Task: estimate the r²SCAN result for tetragonal Al3Rh2Ta [No. 99].
Answer: intrinsic resistivity at 300 K 47 uOhm cm

Q: What does r²SCAN give for tetragonal Cu2RhMg [No. 119] (keeping the MgAgCu2 lattice)?
A: The intrinsic resistivity at 300 K is 14 uOhm cm.

Q: What does r²SCAN give for cubic Nb2WZr [No. 225]?
A: The intrinsic resistivity at 300 K is 28 uOhm cm.

Q: What does r²SCAN give for BaCuZnIn [R3m]?
A: The intrinsic resistivity at 300 K is 40 uOhm cm.

Q: What does GGA-PBEsol give for orthorhombic PdV2 [No. 69]?
A: The intrinsic resistivity at 300 K is 32 uOhm cm.

Task: estimate the r²SCAN result for tetragonal AgRu4Nb3 [No. 139] (remark: doubtful).
Answer: intrinsic resistivity at 300 K 37 uOhm cm

Task: estimate the GGA-PBEsol result for tetragonal V2YGe2 [No. 139].
Answer: intrinsic resistivity at 300 K 21 uOhm cm

Q: What does GGA-PBEsol give for trigonal Ta2CO [No. 156] (remark: doubtful)?
A: The intrinsic resistivity at 300 K is 82 uOhm cm.